Task: estimate the transition-state theory on optB88-vdW//r2SCAN+rVV10 result for the reaction MoF6 → MoF5* + F* (with one of the surface's O pulled off it and onto the Mo in the product's settled form) on amorphous HfO2 surface bearing 6.7 OH groups per nm² (1.19 nm² periodic slab, gas held at 10 Pa) (remark: r2SCAN+rVV10 missed its lab check on sticking probabilities; a higher saddle may lie on the way; includes a rearrangement of the surface; one patch of a glass that a learned potential made; other bonds change too).
Answer: Arrhenius activation energy of the reaction from the adsorbed state (250 °C) 0.51 eV and log10 of the rate constant of the reaction from the adsorbed state in s⁻¹ (250 °C) 7.4

Q: What does transition-state theory on rev-vdW-DF2//r2SCAN+rVV10 give for the reaction [CH2O3S]H* + RuO4 → [CH2O3S]ORuO2(OH)* at a full inhibitor layer of methanesulfonic acid (bound by MeSO3H → CH3SO3* + ½ H2; 5.7 per nm²) on Ru (0001), bare (1.57 nm² periodic slab, gas held at 10 Pa) (remark: not checked against measurements; each molecule is taken to wait as the bound ion; the adsorbed precursor is ionized, so this holds only at about one per cell; with estimated vibrations)?
A: The Arrhenius activation energy of the reaction from the adsorbed state (250 °C) is 1.44 eV and the log10 of the rate constant of the reaction from the adsorbed state in s⁻¹ (250 °C) is -2.5.

Task: estimate the transition-state theory on rev-vdW-DF2//r2SCAN+rVV10 result for the reaction O-H* + TiBr4 → O-TiBr3* + HBr at a full inhibitor layer of (dimethylamino)trimethylsilane (bound by SiMe3(NMe2) + H* → SiC3H9* + C2H7N; 0.7 per nm²) on SiOCH model surface of methylated a-SiO2 (2.8 Si-CH3/nm², 1.4 OH/nm²) (1.45 nm² periodic slab, gas held at 10 Pa) (remark: not checked against measurements; one patch of a glass that a learned potential made; the slab may have a lower form; with estimated vibrations).
Answer: Arrhenius activation energy of the reaction from the adsorbed state (400 °C) 0.91 eV, log10 of the rate constant of the reaction from the adsorbed state in s⁻¹ (400 °C) 6.3, log10 of the reverse rate constant in s⁻¹ (400 °C) 8.5, Arrhenius activation energy of desorption of the gaseous product (400 °C) 0.25 eV, log10 of the rate constant of desorption of the gaseous product in s⁻¹ (400 °C) 11.8 and log10 of the reaction probability per collision (400 °C) -8.1

Task: estimate the transition-state theory on optB88-vdW//r2SCAN+rVV10 result for the reaction O-H* + MoCp2H2 → O-MoH2(C5H5)* + CpH (MoCp2H2 = bis(cyclopentadienyl)dihydridomolybdenum) at a full inhibitor layer of bis(dimethylamino)dimethylsilane (bound by SiMe2(NMe2)2 + H* → SiC4H12N* + C2H7N; 1.8 per nm²), less one molecule per cell, on amorphous Al2O3 surface bearing 7.2 OH groups per nm² (1.11 nm² periodic slab, gas held at 10 Pa) (remark: not checked against measurements; one patch of a glass that a learned potential made; the slab has a lower form; with estimated vibrations).
Answer: Arrhenius activation energy of the reaction from the adsorbed state (250 °C) 1.74 eV, log10 of the rate constant of the reaction from the adsorbed state in s⁻¹ (250 °C) -5.3, log10 of the reverse rate constant in s⁻¹ (250 °C) 7.2 and log10 of the reaction probability per collision (250 °C) -10.9

Task: estimate the transition-state theory on ωB97M-V//r2SCAN+rVV10 result for the reaction O-H* + MoO2Cl2 → O-MoO2Cl* + HCl at a full inhibitor layer of (dimethylamino)trimethylsilane (bound by SiMe3(NMe2) + H* → SiC3H9* + C2H7N; 2.7 per nm²), less one molecule per cell, on amorphous WO3 with 4.1 OH per nm² (a model of tungsten's native oxide) (1.46 nm² cell, gas at 10 Pa) (remark: not checked against measurements; one patch of a glass that a learned potential made; with estimated vibrations).
Answer: Arrhenius activation energy of the reaction from the adsorbed state (400 °C) 1.64 eV, log10 of the rate constant of the reaction from the adsorbed state in s⁻¹ (400 °C) 0.9, log10 of the reverse rate constant in s⁻¹ (400 °C) 9.3 and log10 of the reaction probability per collision (400 °C) -11.2

Q: What does transition-state theory on optB88-vdW//r2SCAN+rVV10 give for the reaction [S]* + Mo(CO)6 → [S]Mo(CO)5* + CO at a full inhibitor layer of benzenethiol (bound by PhSH → C6H5* + S* + ½ H2; 2.0 per nm²) on W (110), bare (1.48 nm² periodic slab, gas held at 10 Pa) (remark: not checked against measurements; from a constrained structure, not a true saddle; with estimated vibrations)?
A: The Arrhenius activation energy of the reaction from the adsorbed state (250 °C) is 0.23 eV, the log10 of the rate constant of the reaction from the adsorbed state in s⁻¹ (250 °C) is 10.9, the log10 of the reverse rate constant in s⁻¹ (250 °C) is 4.4 and the log10 of the reaction probability per collision (250 °C) is -4.0.

Task: estimate the transition-state theory on optB88-vdW//r2SCAN+rVV10 result for the reaction tBuCOOH → O2CtBu* + H* (by O-H scission; tBuCOOH = pivalic acid) on Cu (111), bare (0.88 nm² periodic slab, gas held at 10 Pa) (remark: r2SCAN+rVV10 missed its lab check on sticking probabilities).
Answer: Arrhenius activation energy of the reaction from the adsorbed state (250 °C) 0.57 eV, log10 of the rate constant of the reaction from the adsorbed state in s⁻¹ (250 °C) 7.4, log10 of the reverse rate constant in s⁻¹ (250 °C) 4.3 and log10 of the reaction probability per collision (250 °C) -3.5

Task: estimate the transition-state theory on rev-vdW-DF2//r2SCAN+rVV10 result for the reaction Si-H* + PH2(tBu) → Si-PH(tBu)* + H2 (PH2(tBu) = (tert-butyl)phosphine) on Si(110) covered by a monolayer of hydrogen (one atom bound to each uppermost Si) (1.25 nm² periodic slab, gas held at 10 Pa) (remark: this method missed its lab check on sticking probabilities; with estimated vibrations).
Answer: Arrhenius activation energy of the reaction from the adsorbed state (250 °C) 1.78 eV, log10 of the rate constant of the reaction from the adsorbed state in s⁻¹ (250 °C) -5.2, log10 of the reverse rate constant in s⁻¹ (250 °C) -4.5 and log10 of the reaction probability per collision (250 °C) -19.1

Q: What does transition-state theory on r2SCAN+rVV10 give for the reaction MoO2Cl2 → MoO2Cl* + Cl* at a full inhibitor layer of benzotriazole (bound by benzotriazole → C6H4N3* + ½ H2; 5.0 per nm²) on bare TiN(100) (1.78 nm² cell, gas at 10 Pa) (remark: not checked against measurements; its electronic state is in doubt; with estimated vibrations)?
A: The Arrhenius activation energy of the reaction from the adsorbed state (400 °C) is 2.70 eV, the log10 of the prefactor of the reaction from the adsorbed state in s⁻¹ (400 °C) is 10.5, the log10 of the rate constant of the reaction from the adsorbed state in s⁻¹ (400 °C) is -9.7, the log10 of the reverse rate constant in s⁻¹ (400 °C) is 0.2 and the log10 of the forward rate per site in s⁻¹, ignoring the reverse reaction (400 °C) is -19.4.

Q: What does transition-state theory on r2SCAN+rVV10 give for the reaction OH* + aniline → NHPh* + H2O on amorphous TiO2 surface bearing 4.1 OH groups per nm² (1.46 nm² periodic slab, gas held at 10 Pa) (remark: this method missed its lab check on sticking probabilities; one patch of a glass that a learned potential made)?
A: The Arrhenius activation energy of the reaction from the adsorbed state (250 °C) is 0.97 eV, the log10 of the prefactor of the reaction from the adsorbed state in s⁻¹ (250 °C) is 12.6, the log10 of the rate constant of the reaction from the adsorbed state in s⁻¹ (250 °C) is 3.2, the log10 of the reverse rate constant in s⁻¹ (250 °C) is 7.6 and the log10 of the reaction probability per collision (250 °C) is -3.5.

Task: estimate the transition-state theory on optB88-vdW//r2SCAN+rVV10 result for the reaction Mo(NMe2)4 → C8H23MoN4* + H* (by C-H scission; Mo(NMe2)4 = tetrakis(dimethylamido)molybdenum) at a full inhibitor layer of acetic acid (bound by AcOH → C2H3O* + O* + ½ H2; 3.9 per nm²) on bare Mo(110) (1.54 nm² cell, gas at 10 Pa) (remark: not checked against measurements; an unconfirmed saddle; the adsorbed precursor is ionized, so this holds only at about one per cell; with estimated vibrations).
Answer: Arrhenius activation energy of the reaction from the adsorbed state (250 °C) 1.13 eV and log10 of the rate constant of the reaction from the adsorbed state in s⁻¹ (250 °C) -1.4

Task: estimate the transition-state theory on rev-vdW-DF2//r2SCAN+rVV10 result for the reaction Hacac → C5H7O2* + H* (by C-H scission; Hacac = acetylacetone (enol)) on Co (0001), bare (0.84 nm² periodic slab, gas held at 10 Pa) (remark: this method missed its lab check on sticking probabilities).
Answer: Arrhenius activation energy of the reaction from the adsorbed state (250 °C) 0.20 eV, log10 of the rate constant of the reaction from the adsorbed state in s⁻¹ (250 °C) 10.4, log10 of the reverse rate constant in s⁻¹ (250 °C) 7.0 and log10 of the reaction probability per collision (250 °C) -0.1

Q: What does transition-state theory on r2SCAN+rVV10 give for the reaction [C2H3O2]* + Hf(NMe2)4 → NMe2* + [C2H3O2]Hf(NMe2)3* (Hf(NMe2)4 = tetrakis(dimethylamido)hafnium) at a full inhibitor layer of acetic acid (bound by AcOH → C2H3O2* + H*; 3.2 per nm²) on clean C54-TiSi2(001) surface (1.57 nm² periodic slab, gas held at 10 Pa) (remark: not checked against measurements; from a constrained structure, not a true saddle; the slab has a lower form; with estimated vibrations)?
A: The Arrhenius activation energy of the reaction from the adsorbed state (250 °C) is 0.54 eV, the log10 of the prefactor of the reaction from the adsorbed state in s⁻¹ (250 °C) is 8.1, the log10 of the rate constant of the reaction from the adsorbed state in s⁻¹ (250 °C) is 2.9, the log10 of the reverse rate constant in s⁻¹ (250 °C) is 12.7 and the log10 of the forward rate per site in s⁻¹, ignoring the reverse reaction (250 °C) is -4.4.

Q: What does transition-state theory on HSE06-D3(BJ)//r2SCAN+rVV10 give for the reaction Ge-H* + Ru(tmm)(CO)3 → Ge-Ru(CO)3(tmm·H)* (Ru(tmm)(CO)3 = tricarbonyl(trimethylenemethane)ruthenium) on Si0.5Ge0.5(100)-(2×1) with the dangling bond of each dimer atom saturated by one H (1.22 nm² periodic slab, gas held at 10 Pa) (remark: r2SCAN+rVV10 missed its lab check on sticking probabilities; from a constrained structure, not a true saddle; one random arrangement of the alloy; with estimated vibrations)?
A: The Arrhenius activation energy of the reaction from the adsorbed state (250 °C) is 1.47 eV, the log10 of the rate constant of the reaction from the adsorbed state in s⁻¹ (250 °C) is -1.9, the log10 of the reverse rate constant in s⁻¹ (250 °C) is -7.5 and the log10 of the reaction probability per collision (250 °C) is -14.5.

Q: What does transition-state theory on HSE06-D3(BJ)//r2SCAN+rVV10 give for the reaction O-H* + Ru(C6H6)(chd) → O-Ru(C6H6)(chd·H)* (Ru(C6H6)(chd) = (benzene)(1,3-cyclohexadiene)ruthenium) on amorphous MoO3 with an OH density of 4.1 nm⁻², as a model of native Mo oxide (1.46 nm² periodic slab, gas held at 10 Pa) (remark: r2SCAN+rVV10 missed its lab check on sticking probabilities; a lower path may exist; from a constrained structure, not a true saddle; its electronic state is in doubt; one patch of a glass that a learned potential made; with estimated vibrations)?
A: The Arrhenius activation energy of the reaction from the adsorbed state (250 °C) is 1.43 eV, the log10 of the rate constant of the reaction from the adsorbed state in s⁻¹ (250 °C) is -1.2, the log10 of the reverse rate constant in s⁻¹ (250 °C) is -1.6 and the log10 of the forward rate per site in s⁻¹, ignoring the reverse reaction (250 °C) is -1.5.

Task: estimate the transition-state theory on optB88-vdW//r2SCAN+rVV10 result for the reaction O-H* + Ru(EtCp)2 → O-Ru(EtCp)* + EtCpH (Ru(EtCp)2 = bis(ethylcyclopentadienyl)ruthenium) at a full inhibitor layer of 3-hexyne (bound by hexyne + H* → C6H11*; 3.0 per nm²) on hydroxylated monoclinic ZrO2(-111) facet bearing 4.5 bridging OH groups per square nanometer (1.33 nm² periodic slab, gas held at 10 Pa) (remark: not checked against measurements; from a constrained structure, not a true saddle; with estimated vibrations).
Answer: Arrhenius activation energy of the reaction from the adsorbed state (250 °C) 5.46 eV, log10 of the rate constant of the reaction from the adsorbed state in s⁻¹ (250 °C) -40.1 and log10 of the reaction probability per collision (250 °C) -50.7